First-principles data

Calculations on an O atom (bonded to 1 In, 1 Ga and 1 Zn; 3.50 Å from the defect) at an O vacancy (charge +2; the missing O was bonded to 2 In and 2 Zn; nearest metals Zn at 2.1 Å, In at 2.1 Å, In at 2.5 Å, Zn at 2.7 Å and Zn at 3.3 Å) in non-crystalline In–Ga–Zn oxide with [In]:[Ga]:[Zn] = 1:1:2 with HSE06 on r2SCAN geometries (remark: such values missed their lab check; a learned potential made the glass) yield a ¹⁷O C_Q of 5.13 MHz.
With r2SCAN+rVV10//rev-vdW-DF2, we obtain for TiF<sub>3</sub> (titanium(III) fluoride) (space group Pm-3m) (remark: not checked against measurements; open d shells are described poorly without a U) a Δ<sub>f</sub>G at T = 200 °C, harmonic, referenced to Ti(s) + F<sub>2</sub>(g) at p(F<sub>2</sub>) = 1 bar of -3.364 eV atom⁻¹, a Δ<sub>f</sub>G at T = 300 °C, harmonic, referenced to Ti(s) + F<sub>2</sub>(g) at p(F<sub>2</sub>) = 1 bar of -3.304 eV atom⁻¹ and a Δ<sub>f</sub>G at T = 400 °C, harmonic, referenced to Ti(s) + F<sub>2</sub>(g) at p(F<sub>2</sub>) = 1 bar of -3.245 eV atom⁻¹.
Calculations on Si substituting for Al at the Σ5 (210)[001] symmetric tilt grain boundary in L12 Al3Sc (0.89 solute atoms per nm²) with r²SCAN (remark: not checked against measurements) yield a lowest segregation energy relative to the same kind of site in bulk Al<sub>3</sub>Sc (negative if bound) of -0.52 eV.
Calculations on the reaction Mo(N(CH3)2)2* → Mo(CH3NCH2)(N(CH3)2)* + H* on Mo/N-terminated β-Mo2N(001) with rev-vdW-DF2 (remark: the barrier may be too low, as DFT didn't follow the whole path) yield a d(C–H) at the transition state for the bond being cleaved of 1.52 Å, a ν‡ (magnitude of the imaginary frequency, fixed slab) of 995 cm⁻¹, a Q<sub>ads</sub>^TS (Bader, net) of -0.44 e and a ΔE<sub>ZPE</sub>‡ for the forward reaction of -0.16 eV.
Calculations on a Mg-for-Ga substitution (Mg<sub>Ga</sub>) in corundum-type gallium(III) oxide (in the q = -1 charge state) with HSE06 yield a separation between the magnesium atom and each of its 3 nearest oxygen atoms of 2.00 Å, a Mg–O stretching force constant for the 3 nearest O neighbors of 4.6 eV/Å², a 4th to 6th shortest Mg–O interatomic distance of 2.12 Å and a radial spring constant between magnesium and the 4th to 6th closest oxygen atoms of 1.2 eV/Å².
With DD-PBE0 on HSE06 geometries, we obtain for the C interstitial (C<sub>i</sub>) in beta-silicon nitride (charge +3, spin 1/2, about Cs symmetry, nucleus: Si with 4 N at 1.70 to 1.87 Å, 2.35 Å from the atom with the most spin, mean of 2 alike) (remark: the isotropic part lacks core polarization) an isotropic hyperfine constant a(²⁹Si) of -28.9 MHz and an axial component b of the ²⁹Si hyperfine tensor (A∥ = a + 2b) of -0.80 MHz.
With HISS, we obtain for an O vacancy near the interface of SiO<sub>2</sub> on polar GaN surfaces (3.6 Å into amorphous SiO<sub>2</sub> from interface 1 (Ga face, (0001), of GaN), site bonded to 2 Si, E<sub>F</sub> at the GaN VBM, relative to O<sub>2</sub> molecules) (remark: one site in one model; a nearby site is lower; a lower state of another sort isn't counted; not converged with the cell's size; not checked against measurements) an E^f (q = +2) of 0.56 eV.
With transition-state theory on rev-vdW-DF2//r2SCAN+rVV10, we obtain for MoO2Cl2 adsorbed on a full inhibitor layer of 2,2,6,6-tetramethyl-3,5-heptanedione (enol) (bound by Hthd + OH* → C11H19O2* + H2O; 1.4 per nm²), less one molecule per cell, on amorphous SiO2 with 4.1 OH per nm² (1.45 nm² cell, gas at 10 Pa) (remark: not checked against measurements; one patch of a glass that a learned potential made; the slab has a lower form; with estimated vibrations) a base-10 logarithm of the equilibrium fractional coverage of the intact adsorbate at 400 °C, without reactions of -7.9.
Calculations on shear displacement by [110] across the (001) plane in SnO<sub>2</sub> (stannic oxide) (space group P4<sub>2</sub>/mnm) (slip between atomic layers separated by 1.60 Å) with PBEsol on r2SCAN geometries (remark: not checked against measurements; a relaxation didn't converge; the crystal came apart on this path, so it's no barrier to slip) yield an unstable stacking energy, atoms relaxed only perpendicular to the fault plane of 4406 mJ/m².
Calculations on the dication [Fe(CH<sub>3</sub>O<sub>3</sub>S)(H<sub>2</sub>O)<sub>5</sub>]²⁺ in water (octahedral, sextet, ligand bound by 1 sulfuryl O; ligand, in any protonation state: methanesulfonate) with B3LYP-D4/C-PCM with no outer waters yield a length of the O–H bond to the most positive H atom of 0.974 Å, a ZPE correction of 462.2 kJ mol⁻¹ and a CN of Fe of 6.
Calculations on a single gas-phase pair of neutral Ge and Sr atoms (lowest-energy state found, with respect to the isolated atoms) with scalar-relativistic LDA (remark: not checked against measurements) yield a pair interaction energy at an interatomic distance of 1.3 Å of 42.70 eV, a pair interaction energy at an interatomic distance of 1.4 Å of 28.39 eV, a pair interaction energy at an interatomic distance of 1.5 Å of 18.84 eV, a pair interaction energy at an interatomic distance of 1.6 Å of 12.45 eV, a pair interaction energy at an interatomic distance of 1.8 Å of 5.210 eV and a pair interaction energy at an interatomic distance of 2 Å of 1.902 eV.
Calculations on an O atom (bonded to 4 Zn; 3.30 Å from the defect) at an O vacancy holding one H (charge +1; as H on metal; the missing O was bonded to 2 Ga and 1 Zn; nearest metals Ga at 1.7 Å, Zn at 2.9 Å, Ga at 3.0 Å, Zn at 3.4 Å and Zn at 3.4 Å) in amorphous Ga-Zn-O with Ga:Zn = 1:2 with r²SCAN (remark: such values missed their lab check; a learned potential made the glass) yield a ¹⁷O C_Q of -1.94 MHz and a quadrupole asymmetry parameter η of 0.41.
Calculations on the Tc interstitial (Tc<sub>i</sub>) in Si (silicon) (charge +1, atom: Si with 4 Si at 2.33 to 2.40 Å and 1 Tc at 2.43 Å, 2.4 Å from the defect) with PBEsol ΔSCF on r2SCAN geometries (remark: such values missed their lab check; one k-point can split like atoms by about 0.3 eV; the frozen core may make Si's shifts 10 to 20% too large) yield a Si 2p core-level shift relative to the perfect crystal of 0.54 eV.
Calculations on an N atom (bonded to 2 C and Si) of intact adsorbed SiH2(NMe2)2 on pristine NiSi(010) in the Pnma setting with b as the smallest lattice parameter (adsorbed at an areal density of 0.89/nm²) with PBEsol ΔSCF on r2SCAN+rVV10 geometries (remark: not checked against measurements; the thin slab distorts; the surface is metastable, as it has a lower form; the hole is probably overscreened in this small cell) yield a core-level N 1s binding-energy shift (relative to N bonded to 2 C and Si in gaseous SiH2(NMe2)2, after adding the adsorbate-free surface's work function) of -0.15 eV.
Calculations on dissociation of adsorbed SiFCH3 into adsorbed SiCH3 and an adsorbed F atom on Si-terminated IrSi(011) (axes b < a < c) with harmonic transition-state theory on r2SCAN+rVV10//rev-vdW-DF2 (remark: the same calculation in rev-vdW-DF2 missed its lab check on barriers) yield a log₁₀ of the forward rate constant k<sub>f</sub> (s⁻¹) at 200 °C of 7.7, a log₁₀ of the forward rate constant k<sub>f</sub> (s⁻¹) at 300 °C of 8.6, a log₁₀ of the forward rate constant k<sub>f</sub> (s⁻¹) at 400 °C of 9.2 and a base-10 logarithm of the per-site reverse rate constant in s⁻¹ at 300 °C and unit coverages of 8.6.
Calculations on the gas-phase dissociation Co(O)H2⁺ (rearranged) → Co(O)H + H⁺ with ωB97M-V//ωB97X-D3(BJ) (remark: not checked against measurements; unsure, as CCSD(T) disagrees; the double hybrid and the other functionals disagree) yield a D(0 K) of 10.78 eV.